Fe7Ni3 (C2/m) by EAM (force field) => G$_{H}$ 79.96 GPa, Young's modulus (Voigt–Reuss–Hill average) 209.9 GPa, Poisson's ratio (Voigt–Reuss–Hill average) 0.313, longitudinal wave speed c$_{L}$ in a polycrystal 5.745 km/s, polycrystalline shear wave velocity 2.999 km/s, Debye temperature Θ$_{D}$ from the average sound velocity 454.9 K; vs experiment: Fe0.7Ni0.3 (alloy, fcc, Fm-3m): longitudinal speed of sound = 4.65 km/s (polycrystal, 298 K, austenitic, 30% Ni, ultrasonic), transverse speed of sound = 2.69 km/s (polycrystal, 298 K, austenitic, 30% Ni, ultrasonic)
trigonal H$_{2}$Ca$_{2}$O$_{3}$ (P$\bar{3}$m1) by rev-vdW-DF2 => G$_{H}$ 15.32 GPa, Young's modulus (Voigt–Reuss–Hill average) 41.03 GPa, C$_{11}$ 125.1 GPa, C$_{12}$ 38.87 GPa, C$_{13}$ 7.73 GPa
monteponite (CdO) by PET-OMat-S (machine-learned potential) => G$_{H}$ 42.26 GPa, Young's modulus (Voigt–Reuss–Hill average) 113.7 GPa, C$_{11}$ 174.8 GPa, C$_{12}$ 96.48 GPa, C$_{44}$ 44.48 GPa, Poisson's ratio (Voigt–Reuss–Hill average) 0.345
tetragonal BaPbCl$_{4}$ (P4/mmm) by PET-MAD-S 1.6 (machine-learned potential) => G$_{H}$ 11.97 GPa, Young's modulus (Voigt–Reuss–Hill average) 32.46 GPa, C$_{11}$ 54.54 GPa, C$_{12}$ 33.91 GPa, C$_{13}$ 24.12 GPa, C$_{33}$ 64.98 GPa
BaCdIrZn6 (P3m1) by PET-OMat-S (machine-learned potential) => G$_{H}$ 13.57 GPa, Young's modulus (Voigt–Reuss–Hill average) 37.63 GPa, C$_{11}$ 67.27 GPa, C$_{12}$ 42.20 GPa, C$_{13}$ 49.85 GPa, C$_{33}$ 87.85 GPa
cubic Cu$_{4}$MgCd$_{3}$Bi$_{4}$ (P$\bar{4}$3m) by PET-OMAD-S (machine-learned potential) => G$_{H}$ 23.12 GPa, Young's modulus (Voigt–Reuss–Hill average) 61.89 GPa, C$_{11}$ 96.35 GPa, C$_{12}$ 47.56 GPa, C$_{44}$ 22.31 GPa, Poisson's ratio (Voigt–Reuss–Hill average) 0.338
orthorhombic TiAg$_{6}$Al (Pmm2) by PET-OMat-S (machine-learned potential) => G$_{H}$ 26.80 GPa, Young's modulus (Voigt–Reuss–Hill average) 73.59 GPa, Poisson's ratio (Voigt–Reuss–Hill average) 0.373, longitudinal wave speed c$_{L}$ in a polycrystal 3.896 km/s, polycrystalline shear wave velocity 1.753 km/s, Debye temperature Θ$_{D}$ from the average sound velocity 228.1 K
tetragonal VCo$_{2}$PdN (P4/mmm) by PET-OMat-S (machine-learned potential) => G$_{H}$ 90.95 GPa, Young's modulus (Voigt–Reuss–Hill average) 234.9 GPa, C$_{11}$ 303.8 GPa, C$_{12}$ 128.4 GPa, C$_{13}$ 104.7 GPa, C$_{33}$ 412.7 GPa
WMo3S6Se2 (Imm2) by SevenNet-0+D3(BJ) (machine-learned potential) => G$_{H}$ 26.73 GPa, Young's modulus (Voigt–Reuss–Hill average) 69.46 GPa, Poisson's ratio (Voigt–Reuss–Hill average) 0.299
TlCu2InCl6 (R-3) by PET-OMat-S (machine-learned potential) => G$_{H}$ 5.33 GPa, Young's modulus (Voigt–Reuss–Hill average) 14.61 GPa, C$_{11}$ 36.65 GPa, C$_{12}$ 18.76 GPa, C$_{13}$ 13.73 GPa, C$_{33}$ 18.16 GPa
hexagonal BaGe$_{2}$ (P6/mmm) by MACE-MPA-0 (machine-learned potential) => G$_{H}$ 13.57 GPa, Young's modulus (Voigt–Reuss–Hill average) 36.87 GPa, C$_{11}$ 63.31 GPa, C$_{12}$ 52.99 GPa, C$_{13}$ 23.58 GPa, C$_{33}$ 67.09 GPa
ScAlSi2 (P-3m1) by PET-OMat-S (machine-learned potential) => G$_{H}$ 32.80 GPa, Young's modulus (Voigt–Reuss–Hill average) 87.00 GPa, C$_{11}$ 134.0 GPa, C$_{12}$ 82.12 GPa, C$_{13}$ 51.99 GPa, C$_{33}$ 119.2 GPa
monoclinic Sr$_{5}$N$_{2}$Se$_{2}$ (C2/m) by MACE-MPA-0 (machine-learned potential) => G$_{H}$ 22.49 GPa, Young's modulus (Voigt–Reuss–Hill average) 57.60 GPa, Poisson's ratio (Voigt–Reuss–Hill average) 0.280, longitudinal wave speed c$_{L}$ in a polycrystal 4.173 km/s, polycrystalline shear wave velocity 2.306 km/s, Debye temperature Θ$_{D}$ from the average sound velocity 254.3 K
monoclinic Nb$_{3}$WCo$_{2}$Si$_{4}$ (C2) by PET-OMat-S (machine-learned potential) => G$_{H}$ 131.1 GPa, Young's modulus (Voigt–Reuss–Hill average) 324.9 GPa, Poisson's ratio (Voigt–Reuss–Hill average) 0.239, longitudinal wave speed c$_{L}$ in a polycrystal 6.822 km/s, polycrystalline shear wave velocity 3.997 km/s, Debye temperature Θ$_{D}$ from the average sound velocity 547.3 K
tetragonal HfPdMn (I4mm) by PET-OMat-S (machine-learned potential) => G$_{H}$ 44.59 GPa, Young's modulus (Voigt–Reuss–Hill average) 118.2 GPa, Poisson's ratio (Voigt–Reuss–Hill average) 0.326, longitudinal wave speed c$_{L}$ in a polycrystal 3.909 km/s, polycrystalline shear wave velocity 1.988 km/s, Debye temperature Θ$_{D}$ from the average sound velocity 259.6 K
trigonal Ta$_{3}$CrAl$_{2}$C$_{2}$ (P3m1) by SevenNet-l3i5 (machine-learned potential) => G$_{H}$ 71.44 GPa, Young's modulus (Voigt–Reuss–Hill average) 189.6 GPa, C$_{11}$ 269.8 GPa, C$_{12}$ 144.3 GPa, C$_{13}$ 129.4 GPa, C$_{33}$ 302.1 GPa
CaAg6Si2 (P4/mmm) by PBEsol (remark: doubtful) => G$_{H}$ 37.05 GPa, Young's modulus (Voigt–Reuss–Hill average) 98.96 GPa, C$_{12}$ 54.10 GPa, C$_{33}$ 143.9 GPa, Poisson's ratio (Voigt–Reuss–Hill average) 0.336, longitudinal wave speed c$_{L}$ in a polycrystal 4.426 km/s
BiSeI (P21/m) by LDA (remark: doubtful: it relaxed to a cell whose proportions differ from the given one's by over 8%) => G$_{H}$ 11.58 GPa, Young's modulus (Voigt–Reuss–Hill average) 30.18 GPa, Poisson's ratio (Voigt–Reuss–Hill average) 0.303
orthorhombic FeSnPb (Ima2) by PET-OMat-S (machine-learned potential) => G$_{H}$ 37.60 GPa, Young's modulus (Voigt–Reuss–Hill average) 92.36 GPa, Poisson's ratio (Voigt–Reuss–Hill average) 0.228, longitudinal wave speed c$_{L}$ in a polycrystal 3.252 km/s, polycrystalline shear wave velocity 1.929 km/s, Debye temperature Θ$_{D}$ from the average sound velocity 230.9 K
monoclinic In$_{2}$Ga$_{4}$Te$_{3}$S$_{3}$ (Cm) by MACE-MPA-0+D3(BJ) (machine-learned potential) => G$_{H}$ 14.87 GPa, Young's modulus (Voigt–Reuss–Hill average) 37.70 GPa, Poisson's ratio (Voigt–Reuss–Hill average) 0.268
LaAg2Sn2 (I4/mmm) by PET-OMat-S (machine-learned potential) => G$_{H}$ 20.16 GPa, Young's modulus (Voigt–Reuss–Hill average) 54.73 GPa, C$_{11}$ 90.86 GPa, C$_{12}$ 45.16 GPa, C$_{13}$ 52.73 GPa, C$_{33}$ 95.10 GPa
Cd2Hg3S3Se2 (Imm2) by PET-OMAD-S (machine-learned potential) => G$_{H}$ 13.88 GPa, Young's modulus (Voigt–Reuss–Hill average) 38.38 GPa, Poisson's ratio (Voigt–Reuss–Hill average) 0.383, longitudinal wave speed c$_{L}$ in a polycrystal 3.283 km/s, polycrystalline shear wave velocity 1.429 km/s, Debye temperature Θ$_{D}$ from the average sound velocity 161.3 K
tetragonal Sc$_{2}$FeSn$_{4}$Ge$_{2}$ (I4/mmm) by MACE-MPA-0 (machine-learned potential) => G$_{H}$ 7.21 GPa, Young's modulus (Voigt–Reuss–Hill average) 20.86 GPa, C$_{11}$ 79.61 GPa, C$_{12}$ 47.85 GPa, C$_{13}$ 56.98 GPa, C$_{33}$ 135.1 GPa
orthorhombic In$_{2}$Al$_{2}$B$_{3}$N$_{7}$ (Imm2) by SevenNet-0 (machine-learned potential) => G$_{H}$ 103.3 GPa, Young's modulus (Voigt–Reuss–Hill average) 268.9 GPa, Poisson's ratio (Voigt–Reuss–Hill average) 0.302, longitudinal wave speed c$_{L}$ in a polycrystal 8.436 km/s, polycrystalline shear wave velocity 4.496 km/s, Debye temperature Θ$_{D}$ from the average sound velocity 703.4 K